A (100) slab of NbVO5 in P4/nmm, no. 129 (10.2-Å-thick slab) was studied in DFT-HSE06, where its E_surf equals 0.68 J m⁻². Neutral Ni_Co in NiCo2Te4 in I4_1/amd, no. 141 (28-site supercell) was studied in DFT (LDA), where its density of states N(E) averaged over approximately EF ± 0.4 eV equals 0.474 states/eV per atom. Within AM05, Hg8S6TeSe in Pm, no. 6 (remark: doubtful: it includes the strain energy of another functional's geometry) is found to have a formation energy referenced to the Pmn21 phases of Hg4S3Se and Hg4S3Te of 1.503 meV/atom. Sc_W in a sheet of WSe2 (Sc doping level: 25%) was studied in DFT-HSE06, where its calculated largest gap near EF equals 0.714 eV and its calculated HOMO-LUMO gap equals 0.000 eV. Neutral Vac_Ag (site 1 of 2) in Y4AuAg3 in P4/mmm, no. 123 (32-site supercell) was studied in rVV10, where its density of states N(E) averaged over approximately EF ± 0.4 eV equals 0.858 states/eV per atom. Neutral Nb_i in Ta4Nb2C3 in P31m, no. 157 (27-atom simulation cell, with respect to the elemental phases) was studied in DFT-r2SCAN, where its E_form equals 7.76 eV. Within GW (G0W0 from r2SCAN), ScSnSbTe4 in Cm is found to have a calculated band gap Eg of 0.64 eV. Within DFT-r2SCAN, neutral O_i in MgLa2Pd2 in P4/mbm, no. 127 (30-site supercell) is found to have a density of states N(E) averaged over approximately EF ± 0.4 eV of 0.646 states/eV per atom. Within DFT-r2SCAN, a (11-20) slab of Sn4GeTe5 in R-3m, no. 166 (8.8-Å-thick slab) (remark: doubtful) is found to have a calculated lowest direct bandgap of 0.702 eV. Within DFT (LDA), the (110) surface of MgHfZrAg in P4mm (8.9 Å film) is found to have a workfunction of 3.99 eV. A neutral Cl vacancy (1-fold site) in ICl in Cm (32-atom cell) was studied in HISS, where its calculated largest gap near EF equals 2.016 eV, its calculated HOMO-LUMO gap equals 0.751 eV, its net spin magnetic moment per cell equals 1 Bohr magnetons and its maximum site-projected spin moment equals 0.419 Bohr magnetons. Within DFT-PBEsol, a (001) slab of Ni4Al in I4/m, no. 87 (7.1-Å-thick slab) is found to have an E_surf of 2.58 J m⁻². The (110) surface of Lu2ZrO5 in Cmcm (7.6 Å film) was studied in DFT-HSE06, where its electron affinity equals 1.52 eV. Within SevenNet-l3i5 (machine-learned potential), B substituting for N in pyrite-type GeN2 in Pa-3 (1 in 16) is found to have an energy of substitution of 0.39 eV. Neutral Hf_i in Sc2Hf2Zr in R-3m, no. 166 (35-site supercell) was studied in vdW-DF2 (remark: doubtful: a label or description may not fit the structure that was computed), where its density of states N(E) averaged over approximately EF ± 0.4 eV equals 1.423 states/eV per atom. CsKMoOF5 in Imm2, no. 44 was studied in DFT-r2SCAN (remark: doubtful: the cell and its end members may not have kept one structure), where its formation energy referenced to the I4mm phases of Cs2MoOF5 and K2MoOF5 equals 14.45 meV/atom.